DFT results

- CuAl2 intermetallic (I4/mcm, No. 140), vacancy-mediated rhodium diffusion, on Al's site, paired with a vacancy of Al: r2SCAN Bader charge of Rh (at the transition state) -1.84 e, magnetic moment of Rh (at the transition state) 0.0 μB, relaxation volume (at the transition state) -11.2 Å³, shortest Rh-Al distance (at the transition state) 2.39 Å, shortest Rh-Cu distance (at the transition state) 2.51 Å
- Rh on Zr's site in amorphous Ni50Zr50, mean over sites: r2SCAN (remark: a learned potential made the glass) Bader charge of Rh -1.09 e, Bader volume of Rh 20.4 Å³, magnetic moment of Rh 0.0 μB, distance from Rh to its nearest atom 2.56 Å
- Mo (Im-3m, No. 229), rhodium on a molybdenum site at a coherent twin boundary (CTB) on (112): r2SCAN Bader charge of Rh (on the site nearest the fault plane) -0.95 e, distance from Rh to its nearest atom (on the site nearest the fault plane) 2.739 Å, Bader charge of Rh (far from the fault) -0.95 e, distance from Rh to its nearest atom (far from the fault) 2.763 Å, relaxation volume (far from the fault) -1.6 Å³
- titanium silicide TiSi2 (Fddd, No. 70), rhodium hopping between interstitial positions, axes a < b < c: r2SCAN Bader charge of Rh (in the lowest state) -2.43 e, magnetic moment of Rh (in the lowest state) 0.0 μB, relaxation volume (in the lowest state) 25.6 Å³, shortest Rh-Si distance (in the lowest state) 2.19 Å, shortest Rh-Ti distance (in the lowest state) 2.61 Å